{"compound": "NbSiC₂(10-10) slab", "space_group": "P6₃mc", "system": "11.1 Å thick film", "method": "GGA-PBEsol", "near-Fermi-level density of states (DOS, window half-width ≈ 0.2 eV) [states/eV per atom]": 0.261}
{"compound": "CoCu(11-20) slab", "space_group": "P-6m2", "system": "7.4 Å thick film", "method": "GGA-PBE", "near-Fermi-level density of states (DOS, window half-width ≈ 0.2 eV) [states/eV per atom]": 1.019, "spin polarization around the Fermi energy [%]": -72.42, "maximum site-projected spin moment [μ_B]": 1.790}
{"compound": "B1 zirconium nitride", "method": "GGA-PBE", "near-Fermi-level density of states (DOS, window half-width ≈ 0.2 eV) [states/eV per atom]": 0.336, "average Fermi velocity [10⁵ m/s]": 10.11}
{"compound": "GeSb₂Se₂Te₂", "space_group": "R-3m", "method": "GGA-PBE", "remark": "doubtful", "near-Fermi-level density of states (DOS, window half-width ≈ 0.2 eV) [states/eV per atom]": 0.108}
{"compound": "Mn₂VSbTe₅", "space_group": "P3m1", "system": "2D sheet, layer count 2", "method": "DFT-LDA", "near-Fermi-level density of states (DOS, window half-width ≈ 0.2 eV) [states/eV per atom]": 0.701, "spin polarization around the Fermi energy [%]": 45.22, "maximum site-projected spin moment [μ_B]": 4.129}
{"compound": "TiMo", "space_group": "Cmmm", "method": "MS2", "near-Fermi-level density of states (DOS, window half-width ≈ 0.2 eV) [states/eV per atom]": 1.111, "average Fermi velocity [10⁵ m/s]": 4.642}
{"compound": "Co₃Al₈(100) slab", "space_group": "C2/m", "system": "12.1 Å thick film", "method": "DFT-LDA", "near-Fermi-level density of states (DOS, window half-width ≈ 0.2 eV) [states/eV per atom]": 0.384}
{"compound": "anti-ThCr2Si2-type La₂BiO₂(101) slab", "system": "3.9 Å thick film", "method": "r²SCAN", "near-Fermi-level density of states (DOS, window half-width ≈ 0.2 eV) [states/eV per atom]": 0.401}
{"compound": "Co₂AsSb(010) slab", "space_group": "Cm", "system": "5.5 Å thick film", "method": "DFT-LDA", "near-Fermi-level density of states (DOS, window half-width ≈ 0.2 eV) [states/eV per atom]": 1.134}
{"compound": "Au₃CuIn₂(110) slab", "space_group": "P4mm", "system": "5.0 Å thick film", "method": "WC", "remark": "doubtful", "near-Fermi-level density of states (DOS, window half-width ≈ 0.2 eV) [states/eV per atom]": 0.362}
{"compound": "rhodium", "system": "film, in (111) orientation,, thickness ≈ 11 Å, Ni substituted for the outermost Rh", "method": "RPBE", "near-Fermi-level density of states (DOS, window half-width ≈ 0.2 eV) [states/eV per atom]": 1.846, "spin polarization around the Fermi energy [%]": -23.93, "maximum site-projected spin moment [μ_B]": 0.776}
{"compound": "TiNbRu₄Al₂(11-20) slab", "space_group": "R-3m", "system": "8.6 Å thick film", "method": "GGA-PBEsol", "near-Fermi-level density of states (DOS, window half-width ≈ 0.2 eV) [states/eV per atom]": 0.591}
{"compound": "thorium digermanide", "space_group": "Cmmm", "method": "r²SCAN", "near-Fermi-level density of states (DOS, window half-width ≈ 0.2 eV) [states/eV per atom]": 0.332}
{"compound": "rocksalt lanthanum monoselenide(110) slab", "space_group": "Fm-3m", "system": "17.0 Å thick film", "method": "r²SCAN+D3(BJ)", "near-Fermi-level density of states (DOS, window half-width ≈ 0.2 eV) [states/eV per atom]": 0.679}
{"compound": "B2 MgRh(110) slab", "system": "4.4 Å thick film", "method": "DFT-LDA", "near-Fermi-level density of states (DOS, window half-width ≈ 0.2 eV) [states/eV per atom]": 1.615}
{"compound": "Au₂AgSn(001) slab", "space_group": "Cmcm", "system": "7.4 Å thick film", "method": "r²SCAN+D3(BJ)", "remark": "doubtful", "near-Fermi-level density of states (DOS, window half-width ≈ 0.2 eV) [states/eV per atom]": 0.389}